Calculated properties

Crystal, System, Method, Remark, Result
amorphous 1:3:6 indium-gallium-zinc oxide, "O atom (bonded to 1 Ga and 3 Zn; 3.13 Å from the defect) at an O vacancy holding two H (charge 0; as two H on metals; the missing O was bonded to 4 Zn; nearest metals Zn at 1.8 Å, Zn at 2.1 Å, Zn at 2.4 Å, Zn at 2.8 Å and Ga at 3.4 Å)", r2SCAN, not checked against measurements; a learned potential made the glass; with the core hole its sign may differ, initial-state O 1s binding-energy shift (relative to its element's mean in the defect-free film) -0.42 eV; initial-state O 1s binding-energy shift (relative to the same atom without the defect) 0.08 eV
"loss of one Cl atom from adsorbed RhCl(PF3)2 to the Rh(111) surface, leaving Rh(PF3)2* and Cl*, at an aluminum precoverage of 11.4 atoms per nm²", cell cross-section 1.57 nm^2, optB88-vdW//rev-vdW-DF2, "the same calculation in rev-vdW-DF2 missed its lab check on clean surfaces' barriers; the surface itself rearranges; counts from the reactant's rearranged layer; the top may be too high, as its layer is in a higher form than the reactant's; the search may have missed a lower arrangement of the layer", energy of the transition state relative to the gas-phase reactant -4.53 eV
clean (0001) surface of Ti, "reaction ZnEt2 → ZnEt* + Et* (dissociative adsorption), periodic surface cell, 1.19 nm²", r²SCAN+rVV10, not checked against measurements; r2SCAN+rVV10's magnetism here may be an artefact, "reaction energy (from the separated reactants to the product) -2.69 eV; reaction energy (from the separated reactants to the product, at the best site found) -2.99 eV"
CO on clean TiC(100), "molecular adsorbate, areal density 0.82 nm⁻²", rev-vdW-DF2, -, shortest bond from adsorbate C to surface C 1.32 Å